Zn2AsBr [#3] (ε_biax = +1.6% in the (001) plane) was studied in PBE+D3(BJ), where its largest As–ligand distance in the first coordination shell equals 2.540 Å and its perpendicular strain ε⊥ along the (001) normal equals -0.942 %.
Within DFT (PBEsol), low-temperature lithium arsenate (under uniaxial strain of -1.2% in the [001] direction) is found to have a largest As–ligand distance in the first coordination shell of 1.724 Å and a mean lateral strain ε_lat of 0.270 %.